Computed values

Crystal, Case, Theory, "Core-level Ru 3d5/2 binding energy (from the Fermi level, calibrated to one measured line) [eV]", Core-level Ru 3d5/2 binding-energy shift (relative to the substrate's own line) [eV], Initial-state part of the Ru 3d5/2 shift (relative to the substrate's own line) [eV], Final-state (screening) part of the Ru 3d5/2 shift (relative to the substrate's own line) [eV]
pristine Ru(0001), surface Ru atom (bonded to 9 Ru; level with the surface's top heavy atom; one of 16 alike), r²SCAN ΔSCF on r²SCAN+rVV10 geometries, 279.65, -0.34, -0.27, -0.07